When Zr3Co2Zn [P4/mmm] is calculated with r²SCAN, the net magnetic moment is 0.00 μB/atom.